First-principles data

We ran TM on WMoGeSi3 (space group Amm2) and found that its N(E) within ~0.2 eV of E$_{F}$ is 0.092 states/eV per atom. When AuIn$_{3}$ (space group Pmm2) is calculated with GGA-PBEsol, the D$_{calc}$ is 9.997 g/cm^3, the nearest-neighbor distance averaged over all atoms is 3.126 Å, the cell parameter a is 4.323 Å, the b is 4.516 Å, the length of lattice vector c is 4.606 Å and the average In-site bond length (12 nearest neighbors) is 3.170 Å. When stannite CuMn$_{2}$InSe$_{4}$ ((001) biaxial strain, ε$_{∥}$ = -2.25%, ε$_{⊥}$ = 0) is calculated with LDA, the largest atomic spin magnetic moment is 4.489 Bohr magnetons. We ran BEEF-vdW on AlBAsSb (space group Pmm2) (under uniaxial strain of +1.5% in the [001] direction) and found that its N(E) within ~0.2 eV of E$_{F}$ is 0.066 states/eV per atom, its E$_{strained}$ − E$_{unstrained}$ is 1.713 meV per atom and its σ (uniaxial, tension positive) is 1.727 GPa. When antiperovskite Ce$_{3}$InN is calculated with GGA-PBEsol, the heat of formation is -0.81 eV atom⁻¹. We ran SCAN+rVV10 on Sc3HfZr2Ni6 (space group C2/m) (remark: doubtful: it includes the strain energy of another functional's geometry) and found that its mixing energy relative to ScZrNi$_{2}$ and ScHfNi$_{2}$ in the P4/mmm structure is -3.027 meV per atom. When MgIrZn$_{2}$ (space group I$\bar{4}$m2) is calculated with PET-OMat-S (machine-learned potential), the atomic volume is 14.9 Å³ per atom. When AlGa$_{2}$PAs$_{2}$ (space group I$\bar{4}$m2) is calculated with LDA, the atomic volume is 21.4 Å³ per atom. We ran WC on Ta$_{6}$IrPd (space group I4/mmm) and found that its N(E) within ~0.2 eV of E$_{F}$ is 0.892 states/eV per atom. We ran r²SCAN0 on In$_{3}$AlSb$_{3}$As (space group Pmm2) and found that its computed E$_{g}$^dir is 1.282 eV. We ran GGA-PBEsol on Ir2MgGa (space group Fm-3m) and found that its resistivity ρ at 300 K is 2.9 μΩ cm. We ran rVV10 on orthorhombic SiS$_{2}$ (space group Ibam) (under uniaxial strain of -1.5% in the [100] direction) and found that its E$_{strained}$ − E$_{unstrained}$ is 0.106 meV per atom and its σ (uniaxial, tension positive) is -0.093 GPa. We ran GGA-PBEsol on ScInS3 (space group R3c) and found that its heat of formation is -1.25 eV atom⁻¹. When AlB$_{3}$N$_{4}$ (space group Cm) (under uniaxial strain of +1.6% in the [100] direction) is calculated with r²SCAN+rVV10, the computed E$_{g}$^dir is 3.587 eV. We ran r²SCAN on CaAl$_{3}$Ge (space group Cm) and found that its heat of formation is -0.26 eV atom⁻¹. We ran GGA-PBEsol on AgCuZn$_{2}$ (space group I$\bar{4}$m2) and found that its second-order elastic constant C$_{13}$ is 97.30 GPa, its second-order elastic constant C$_{33}$ is 161.7 GPa, its second-order elastic constant C$_{44}$ is 56.83 GPa, its Drude ħω_p (rms average over x, y and z) is 8.508 eV, its in-plane Drude plasma frequency is 9.250 eV and its direction-averaged resistivity scaling figure of merit (ρ$_{0λ}$) is 8.881 10⁻¹⁶ Ω m².